First-principles data

Calculations on tetragonal ZnHg3Te4 (I-42m) with r2SCAN+rVV10 yield a bulk modulus of 45 GPa. With DFT-r2SCAN, we obtain for hexagonal Cu6Hf2Mg (P6/mmm) a nearest neighbours (Cu–Cu) of 2.42 Å, a nearest neighbours (Mg–Cu) of 2.82 Å and a nearest neighbours (Hf–Cu) of 2.83 Å.